formula	system	functional	remark	result
amorphous In-Ga-Zn oxide (In:Ga:Zn = 4:1:1)	O atom (neighbours Ga at 1.85 Å (which has 4 O), In at 2.10 Å (4 O), In at 2.49 Å (6 O)), defect-free, quenched sample 7, 1 eV broadening, energy scale calibrated to ZnO's measured peak	r2SCAN with a full core hole	such values missed their lab check; a learned potential made the glass	O K-edge absorption onset at a cross section of 0.25 Mb 531.52 eV; normalized first moment of the O K-edge XAS spectrum over 528–548 eV 538.13 eV; photon energy of the 1st of 4 absorption maxima at the oxygen K edge 533.2 eV; E_peak (O K-edge XAS, 2nd of 4 peaks) 536.4 eV; O K-edge absorption peak energy (3rd of 4 peaks) 540.6 eV; location of the 4th of 4 maxima in the O K-edge absorption cross-section 543.8 eV
amorphous Ga-Zn-O with Ga:Zn = 5:1	O atom (neighbours Ga at 1.75 Å (which has 4 O), Ga at 1.79 Å (5 O)), pristine, quenched model 4, 1 eV broadening, energies calibrated against the measured ZnO peak	r2SCAN with a full core hole	such values missed their lab check; a learned potential made the glass	O K-edge absorption onset at a cross section of 0.25 Mb 531.66 eV; normalized first moment of the O K-edge XAS spectrum over 528–548 eV 538.82 eV; photon energy of the 1st of 4 absorption maxima at the oxygen K edge 533.9 eV; E_peak (O K-edge XAS, 2nd of 4 peaks) 535.6 eV; O K-edge absorption peak energy (3rd of 4 peaks) 538.0 eV; location of the 4th of 4 maxima in the O K-edge absorption cross-section 545.2 eV
amorphous In-Ga-O with In:Ga = 2:1	O atom (neighbours In at 2.09 Å (which has 5 O), In at 2.11 Å (6 O), In at 2.28 Å (6 O), In at 2.46 Å (6 O)), pristine, quenched model 6, 1 eV broadening, energies calibrated against the measured ZnO peak	r2SCAN with a full core hole	such values missed their lab check; a learned potential made the glass	O K-edge absorption onset at a cross section of 0.25 Mb 531.47 eV; normalized first moment of the O K-edge XAS spectrum over 528–548 eV 538.47 eV; photon energy of the 1st of 4 absorption maxima at the oxygen K edge 533.1 eV; E_peak (O K-edge XAS, 2nd of 4 peaks) 538.4 eV; O K-edge absorption peak energy (3rd of 4 peaks) 540.4 eV; location of the 4th of 4 maxima in the O K-edge absorption cross-section 546.3 eV
amorphous In-Ga-O with In:Ga = 1:2	O atom (neighbours Ga at 1.82 Å (which has 4 O), Ga at 1.93 Å (5 O), Ga at 2.01 Å (5 O)), pristine, quenched model 5, 1 eV broadening, energies calibrated against the measured ZnO peak	LAK with a full core hole on r2SCAN geometries	such values missed their lab check; a learned potential made the glass	O K-edge absorption onset at a cross section of 0.25 Mb 532.45 eV; normalized first moment of the O K-edge XAS spectrum over 528–548 eV 538.85 eV; photon energy of the 1st of 2 absorption maxima at the oxygen K edge 534.3 eV; E_peak (O K-edge XAS, 2nd of 2 peaks) 539.4 eV
amorphous In-Zn oxide (In:Zn = 2:1)	O atom (of a hydroxyl; neighbours Zn at 2.12 Å (which has 4 O), In at 2.13 Å (5 O), In at 2.25 Å (6 O); H at 1.023 Å; 1.02 Å from the defect) at interstitial H (charge +1; as a hydroxyl; nearest metals In at 2.6 Å, In at 2.7 Å, In at 2.7 Å, Zn at 2.8 Å and In at 2.9 Å), 1 eV broadening, energy scale calibrated to ZnO's measured peak	r2SCAN with half a core hole	such values missed their lab check; a learned potential made the glass; includes a lasting rearrangement of the glass	O K-edge absorption onset at a cross section of 0.25 Mb 533.03 eV; normalized first moment of the O K-edge XAS spectrum over 528–548 eV 540.04 eV; photon energy of the 1st of 2 absorption maxima at the oxygen K edge 535.0 eV; E_peak (O K-edge XAS, 2nd of 2 peaks) 541.1 eV
amorphous In-Zn-O with In:Zn = 1:5	O atom (neighbours Zn at 1.96 Å (which has 4 O), Zn at 2.01 Å (4 O), Zn at 2.04 Å (4 O), In at 2.17 Å (3 O); 2.91 Å from the defect) at an O vacancy (charge 0; the missing O was bonded to 2 In and 2 Zn; nearest metals In at 1.7 Å, Zn at 1.9 Å, Zn at 2.1 Å, In at 2.9 Å and Zn at 3.2 Å), broadening of 1 eV, energy axis shifted so the ZnO peak matches experiment	r2SCAN with a full core hole	such values missed their lab check; a learned potential made the glass; it may ionize in a larger cell	O K-edge absorption onset at a cross section of 0.25 Mb 531.53 eV; normalized first moment of the O K-edge XAS spectrum over 528–548 eV 538.52 eV; photon energy of the 1st of 3 absorption maxima at the oxygen K edge 534.7 eV; E_peak (O K-edge XAS, 2nd of 3 peaks) 537.1 eV; O K-edge absorption peak energy (3rd of 3 peaks) 546.7 eV
amorphous In-Ga-Zn oxide (In:Ga:Zn = 2:2:1)	mean spectrum of 8 random O atoms, defect-free, quenched sample 8, 1 eV broadening, energy scale calibrated to ZnO's measured peak	LAK with a full core hole on r2SCAN geometries	such values missed their lab check; a learned potential made the glass	O K-edge absorption onset at a cross section of 0.25 Mb 532.06 eV; normalized first moment of the O K-edge XAS spectrum over 528–548 eV 538.53 eV; photon energy of the 1st of 2 absorption maxima at the oxygen K edge 533.9 eV; E_peak (O K-edge XAS, 2nd of 2 peaks) 538.2 eV
amorphous InGaZnO4	O atom (neighbours Ga at 1.85 Å (which has 4 O), Ga at 1.98 Å (5 O), In at 2.25 Å (5 O); 2.39 Å from the defect) at an O vacancy (charge +2; the missing O was bonded to 2 Ga and 1 Zn; nearest metals Zn at 2.1 Å, Ga at 2.4 Å, Zn at 2.9 Å, Ga at 2.9 Å and In at 3.1 Å), 1 eV broadening, energy scale calibrated to ZnO's measured peak	r2SCAN with half a core hole	such values missed their lab check; a learned potential made the glass	O K-edge absorption onset at a cross section of 0.25 Mb 531.86 eV; normalized first moment of the O K-edge XAS spectrum over 528–548 eV 538.53 eV; photon energy of the 1st of 3 absorption maxima at the oxygen K edge 533.6 eV; E_peak (O K-edge XAS, 2nd of 3 peaks) 538.7 eV; O K-edge absorption peak energy (3rd of 3 peaks) 542.6 eV
amorphous 1:2:1 indium-gallium-zinc oxide	O atom (of a hydroxyl; neighbours Ga at 1.87 Å (which has 4 O), Ga at 1.89 Å (5 O); H at 1.016 Å; 1.02 Å from the defect) at interstitial H (charge +1; as a hydroxyl; nearest metals Ga at 2.3 Å, Ga at 2.6 Å, In at 2.7 Å, Ga at 2.8 Å and In at 3.0 Å), broadening of 1 eV, energy axis shifted so the ZnO peak matches experiment	LAK with a full core hole on r2SCAN geometries	such values missed their lab check; a learned potential made the glass	O K-edge absorption onset at a cross section of 0.25 Mb 534.45 eV; normalized first moment of the O K-edge XAS spectrum over 528–548 eV 540.02 eV; photon energy of the 1st of 3 absorption maxima at the oxygen K edge 538.1 eV; E_peak (O K-edge XAS, 2nd of 3 peaks) 539.9 eV; O K-edge absorption peak energy (3rd of 3 peaks) 547.3 eV
amorphous Ga-Zn oxide (Ga:Zn = 1:2)	O atom (neighbours Ga at 1.88 Å (which has 4 O), Zn at 1.95 Å (4 O), Zn at 1.99 Å (4 O)), defect-free, quenched sample 2, 1 eV broadening, energy scale calibrated to ZnO's measured peak	LAK with a full core hole on r2SCAN geometries	such values missed their lab check; a learned potential made the glass	O K-edge absorption onset at a cross section of 0.25 Mb 531.93 eV; normalized first moment of the O K-edge XAS spectrum over 528–548 eV 538.48 eV; photon energy of the 1st of 3 absorption maxima at the oxygen K edge 534.0 eV; E_peak (O K-edge XAS, 2nd of 3 peaks) 536.3 eV; O K-edge absorption peak energy (3rd of 3 peaks) 546.2 eV
amorphous In-Ga-O with In:Ga = 3:1	O atom (neighbours Ga at 1.94 Å (which has 5 O), In at 2.05 Å (6 O), In at 2.09 Å (6 O)), pristine, quenched model 7, 1 eV broadening, energies calibrated against the measured ZnO peak	r2SCAN with a full core hole	such values missed their lab check; a learned potential made the glass	O K-edge absorption onset at a cross section of 0.25 Mb 531.58 eV; normalized first moment of the O K-edge XAS spectrum over 528–548 eV 538.57 eV; photon energy of the 1st of 3 absorption maxima at the oxygen K edge 533.6 eV; E_peak (O K-edge XAS, 2nd of 3 peaks) 537.7 eV; O K-edge absorption peak energy (3rd of 3 peaks) 540.8 eV
amorphous Ga-Zn-O with Ga:Zn = 2:1	O atom (neighbours Ga at 1.84 Å (which has 3 O), Zn at 1.86 Å (3 O), Zn at 1.93 Å (4 O); 2.34 Å from the defect) at an O vacancy (charge 0; the missing O was bonded to 2 Ga and 1 Zn; nearest metals Ga at 1.5 Å, Ga at 1.6 Å, Zn at 2.4 Å, Zn at 3.1 Å and Ga at 3.2 Å), broadening of 1 eV, energy axis shifted so the ZnO peak matches experiment	LAK with a full core hole on r2SCAN geometries	such values missed their lab check; a learned potential made the glass	O K-edge absorption onset at a cross section of 0.25 Mb 531.67 eV; normalized first moment of the O K-edge XAS spectrum over 528–548 eV 538.76 eV; photon energy of the 1st of 4 absorption maxima at the oxygen K edge 533.9 eV; E_peak (O K-edge XAS, 2nd of 4 peaks) 535.5 eV; O K-edge absorption peak energy (3rd of 4 peaks) 536.8 eV; location of the 4th of 4 maxima in the O K-edge absorption cross-section 541.4 eV
amorphous 1:4:1 indium-gallium-zinc oxide	O atom (neighbours Ga at 1.87 Å (which has 5 O), Ga at 2.10 Å (5 O), In at 2.18 Å (6 O)), pristine, quenched model 5, 1 eV broadening, energies calibrated against the measured ZnO peak	r2SCAN with half a core hole	such values missed their lab check; a learned potential made the glass	O K-edge absorption onset at a cross section of 0.25 Mb 531.56 eV; normalized first moment of the O K-edge XAS spectrum over 528–548 eV 538.36 eV; photon energy of the 1st of 3 absorption maxima at the oxygen K edge 534.0 eV; E_peak (O K-edge XAS, 2nd of 3 peaks) 536.5 eV; O K-edge absorption peak energy (3rd of 3 peaks) 539.7 eV
amorphous Ga-Zn-O with Ga:Zn = 1:1	O atom (neighbours Ga at 1.83 Å (which has 5 O), Ga at 1.90 Å (5 O), Zn at 2.18 Å (6 O)), pristine, quenched model 4, 1 eV broadening, energies calibrated against the measured ZnO peak	r2SCAN with half a core hole	such values missed their lab check; a learned potential made the glass	O K-edge absorption onset at a cross section of 0.25 Mb 532.40 eV; normalized first moment of the O K-edge XAS spectrum over 528–548 eV 538.90 eV; photon energy of the 1st of 2 absorption maxima at the oxygen K edge 534.9 eV; E_peak (O K-edge XAS, 2nd of 2 peaks) 541.0 eV
amorphous In-Ga-O with In:Ga = 1:5	O atom (neighbours Ga at 1.84 Å (which has 4 O), Ga at 1.87 Å (5 O), In at 2.39 Å (6 O)), pristine, quenched model 2, 1 eV broadening, energies calibrated against the measured ZnO peak	r2SCAN with half a core hole	such values missed their lab check; a learned potential made the glass	O K-edge absorption onset at a cross section of 0.25 Mb 532.31 eV; normalized first moment of the O K-edge XAS spectrum over 528–548 eV 538.75 eV; photon energy of the 1st of 2 absorption maxima at the oxygen K edge 534.4 eV; E_peak (O K-edge XAS, 2nd of 2 peaks) 537.8 eV
amorphous Ga-Zn-O with Ga:Zn = 1:5	O atom (neighbours Ga at 1.78 Å (which has 4 O), Ga at 1.83 Å (4 O), Zn at 2.00 Å (4 O)), pristine, quenched model 1, 1 eV broadening, energies calibrated against the measured ZnO peak	LAK with a full core hole on r2SCAN geometries	such values missed their lab check; a learned potential made the glass	O K-edge absorption onset at a cross section of 0.25 Mb 532.35 eV; normalized first moment of the O K-edge XAS spectrum over 528–548 eV 538.90 eV; photon energy of the 1st of 4 absorption maxima at the oxygen K edge 534.4 eV; E_peak (O K-edge XAS, 2nd of 4 peaks) 536.7 eV; O K-edge absorption peak energy (3rd of 4 peaks) 541.0 eV; location of the 4th of 4 maxima in the O K-edge absorption cross-section 544.8 eV